| crystal | system | theory | remark | core-level Sn 3d5/2 binding-energy shift (relative to Sn bonded to 4 N in gaseous Sn(NMe2)4) [eV] |
|---|---|---|---|---|
| α-cristobalite SiO2(101) with 4.9 Q³ silanols/nm² | Sn atom (in C4H12N2Sn; bonded to 2 N, and to O of the surface) of the adsorbed product of the step O-Sn(NMe2)3* + H → O-Sn(NMe2)2* + HNMe2 (earlier: Sn(NMe2)4 binds at O-H and loses NMe2 as HNMe2), coverage 0.61 per nm² | PBEsol ΔSCF on r2SCAN+rVV10 geometries | not checked against measurements; the product may have lower forms | 0.45 |